SCAN+rVV10 run on ordered Sn₀.₂₅Si₀.₂₅Ge₀.₅ (#21), V_Si⁰ (site 1 of 2), 24-atom supercell, elemental reference states (remark: doubtful: it includes the strain energy of another functional's geometry) finished: formation enthalpy = 2.64 eV
PBEsol+D3(BJ) run on Ga₂SSi (110) (#122), slab thickness = 11.7 Å finished: electron affinity (EA) = 4.17 eV
MS0 run on Ba₃Fe₂LaO₉ (#164), V_Fe⁰, 30-site supercell finished: DOS near EF (about ±0.4 eV) = 0.205 states/eV per atom, spin polarisation near the Fermi level = -90.42 %, net spin magnetic moment per cell = 12 Bohr magnetons, max. atomic spin moment ms = 2.371 Bohr magnetons
TM run on BiSb₃Te₆ (#5) finished: DOS near EF (about ±0.4 eV) = 0.585 states/eV per atom
PBEsol run on GeHfNi (112̄0) (#186), slab thickness = 8.1 Å finished: DOS near EF (about ±0.2 eV) = 0.698 states/eV per atom
r2SCAN run on HgRbSbSe₃ (#14), Al_Hg, 1-in-4 replacement (remark: doubtful: the k-mesh, or the interpolation on it, may be too coarse) finished: lattice constant a = 7.879 Å, unit-cell edge length b = 11.63 Å, unit-cell edge length c = 8.818 Å
LDA run on Heusler AlCo₂Ta (remark: doubtful) finished: spin polarisation near the Fermi level = -4.35 %
TM run on AlZn₃ (#166) finished: DOS near EF (about ±0.2 eV) = 0.302 states/eV per atom, mean Fermi velocity ⟨vF⟩ = 10.70 10⁵ m/s
HSE06 run on BaGe₂Sn₂ (100) (#139), slab thickness = 7.4 Å (remark: doubtful: it includes the strain energy of another functional's geometry) finished: surface energy γ = 0.35 J m-2
HSE06 run on TiIrSi (Pnma) finished: DOS near EF (about ±0.4 eV) = 0.484 states/eV per atom
TM run on Ir₂Li₃Mg₂Zn (#21) finished: enthalpy of formation = -0.09 eV per atom
HSE06 run on AlMg₄Pt₅ (#123) finished: DOS near EF (about ±0.4 eV) = 0.201 states/eV per atom
r2SCAN+rVV10 run on MoCu4Ni3 (Pmm2) finished: DOS near EF (about ±0.4 eV) = 0.835 states/eV per atom
r2SCAN run on Mg3BeC4N8 (I222) finished: calculated band-gap energy = 4.25 eV
r2SCAN run on C₃Si₂Ta (#119) finished: enthalpy of formation = -0.01 eV per atom
PBEsol run on Al₂CuRh (#225), Si_Al, 1-in-16 replacement finished: DOS near EF (about ±0.4 eV) = 0.364 states/eV per atom
r2SCAN+rVV10 run on NbRhPtCu (I-4m2), Fe substituting for Rh, 1 in 8 finished: DOS near EF (about ±0.4 eV) = 0.426 states/eV per atom, spin polarisation near the Fermi level = -6.84 %, net spin magnetic moment per cell = 1.855 Bohr magnetons, max. atomic spin moment ms = 2.593 Bohr magnetons
HISS run on LaO3 (Cmcm), (001) surface, 10.4 Å film (remark: doubtful: the cell's symmetry or starting geometry may have kept it from a lower structure) finished: electron work function = 5.85 eV
PBEsol run on FeSi (Pm-3m), (110) surface, 5.8 Å film finished: surface energy γ = 2.15 J m-2
r2SCAN+SOC run on CrGa₃Ti₄ (#139), vanadium substitutional on Ti, 1-in-16 replacement finished: DOS near EF (about ±0.4 eV) = 0.674 states/eV per atom
r2SCAN run on Mg₃Pb₄S₃Se₄ (#160), V_Pb⁰ (site 1 of 4), 42-site supercell finished: average outward breathing displacement of the defect's nearest neighbours = 0.075 Å, maximum displacement of a host atom from its unrelaxed position = 0.156 Å
MGGAC run on Cu₂PdPt (110) (#225), slab thickness = 10.5 Å finished: electron work function = 5.29 eV
SOGGA11 run on AlAs, Ir_Al, 1-in-27 replacement (remark: doubtful) finished: net spin magnetic moment per cell = 0.212 Bohr magnetons, max. atomic spin moment ms = 0.070 Bohr magnetons
EAM (force field) run on CoCu₄Ni (#8) finished: VRH shear modulus G = 56.58 GPa, Young's modulus (Voigt–Reuss–Hill average) = 148.6 GPa, Hill-averaged Poisson ratio = 0.313, longitudinal sound velocity vl (polycrystalline) = 4.859 km s⁻¹, polycrystalline shear wave velocity = 2.536 km s⁻¹, Debye temperature from elastic wave velocities = 372.1 K
PBEsol run on S₆Se₂Sn₃Ti (#166), Sb_Se, 1-in-4 replacement finished: ΔE_sub = 1.05 eV
r2SCAN+SOC run on AlCo₂Si₂ (#164), Ir_Al, 1-in-6 replacement finished: DOS near EF (about ±0.4 eV) = 0.439 states/eV per atom
rev-vdW-DF2 run on Au5Sn (R32), Rh substituting for Sn, 1 in 4 (remark: doubtful: it includes the strain energy of another functional's geometry) finished: ΔE_sub = 0.95 eV
mBEEF run on MoNi₂Pt (100) (#139), slab thickness = 7.5 Å finished: DOS near EF (about ±0.2 eV) = 0.864 states/eV per atom
PBEsol run on alpha-O₅V₂ finished: enthalpy of formation = -2.32 eV per atom [lab value: formation enthalpy -373 kcal/mol (298 K)]
r2SCAN+D4 run on Al₅GaIn₂S₄Te₄ (#8) (remark: doubtful: it includes the strain energy of another functional's geometry) finished: enthalpy of formation = -0.60 eV per atom
PBEsol run on MgZr₃ (001) (#59), slab thickness = 11.0 Å finished: electron work function = 3.67 eV
WC run on AlB₃N₄ (112̄0) (#160), slab thickness = 6.7 Å finished: electron affinity (EA) = 3.51 eV